Simulation summary

formula; space group; system; functional; remark; E_surf [J/m2]
TlCs₂As(010); #11; t_film = 5.0 Å; DFT (r2SCAN); -; 0.18
K₂RbP(110); #225; t_film = 14.0 Å; DFT-PBEsol; -; 0.30
NiK₂Cl₄(001); #139; t_film = 15.0 Å; r²SCAN+rVV10; doubtful: it includes the strain energy of another functional's geometry; 0.19
Zn₄CuIr₃(100); #139; t_film = 4.2 Å; hybrid DFT (HSE06); doubtful: it includes the strain energy of another functional's geometry; 1.71
Zn₂IrTi(110); #216; t_film = 8.6 Å; PET-MAD-S 1.6 (machine-learned potential); doubtful: the cells may differ in a second way, such as a distortion that only some of them made, so their differences needn't come from the stated change; 1.70
thorium nitride fluoride(101̄0); #166; t_film = 4.6 Å; DFT-PBEsol; -; 1.57
Cu₂YAs₂(112̄0); #164; t_film = 4.0 Å; N12; doubtful: it includes the strain energy of another functional's geometry; 0.76
InPtRhHf(100); #119; t_film = 6.3 Å; HSEsol+SOC; doubtful: it includes the strain energy of another functional's geometry; 2.10
Al₅Co₃Ru₂(110); #123; t_film = 8.2 Å; r²SCAN+rVV10; -; 2.69
SnZnRhRu(110); #216; t_film = 8.7 Å; PET-OMAD-S (machine-learned potential); -; 1.64
9R Li; R-3m; (0001) surface, 22.3 Å film; vdW-DF; -; 0.58
Sc₃GeTe₂(010); #70; t_film = 8.5 Å; r²SCAN+SOC; doubtful: it includes the strain energy of another functional's geometry; 0.59
SnInPd₄Ca₂(101̄0); #164; t_film = 7.9 Å; rMS-RPBEl; doubtful: it includes the strain energy of another functional's geometry; 1.08
Cu₃Co(010); #12; t_film = 4.9 Å; hybrid DFT (HSE06); doubtful: it includes the strain energy of another functional's geometry; 1.54
GaInAsSb(110); #99; t_film = 10.8 Å; r²SCAN+SOC; -; 0.20
Al₂Y₄O(100); #139; t_film = 4.5 Å; SOGGA; doubtful: it includes the strain energy of another functional's geometry; 1.18